Computed values

P2_1/m ZrSe3(101) on top of P2_1/c Ba2Bi2O5(100) by r²SCAN+rVV10 → work of separation per unit area 0.447 J/m², shortest nearest-neighbor distance across the interface 1.90 angstrom, dipole-induced potential shift at the interface 1.71 eV
Fm-3m AgCl(100)/F-43m InP(100) by r²SCAN+rVV10 with HSE06 band edges → valence band offset E_v(film) − E_v(substrate) -0.550 eV, conduction band offset E_c(film) − E_c(substrate) 0.427 eV
Im-3m Mo(100) on top of Pmn2_1 Cu2MgSiS4(110) by r²SCAN+rVV10 (remark: this method failed a lab check: work of separation) → work of separation per unit area 2.68 J/m²
P2_12_12_1 BaGeO3(001)/C2/m Ga2O3(100) by r²SCAN+rVV10 with HSE06 band edges → valence band offset E_v(film) − E_v(substrate) -0.123 eV, conduction band offset E_c(film) − E_c(substrate) 1.21 eV
Pnma GdScO3(001) on top of I-42d CuInSe2(110) by r²SCAN+rVV10 → work of separation per unit area 1.20 J/m², shortest nearest-neighbor distance across the interface 2.00 angstrom, dipole-induced potential shift at the interface -1.10 eV
Pm-3m YMg(100) on top of Pnnm RuP2(101) by r²SCAN+rVV10 → shortest nearest-neighbor distance across the interface 2.62 angstrom, dipole-induced potential shift at the interface -2.01 eV
Fm-3m LaMg3(100) on top of Fm-3m Cu(100), fit 2 by r²SCAN+rVV10 → work of separation per unit area 2.20 J/m², shortest nearest-neighbor distance across the interface 2.61 angstrom, Φ(film) − Φ(substrate) -1.47 eV
F-43m GaP(110)/Fm-3m CaF2(110), fit 4 by r²SCAN+rVV10 with HSE06 band edges → valence band offset E_v(film) − E_v(substrate) 5.35 eV, conduction band offset E_c(film) − E_c(substrate) -1.93 eV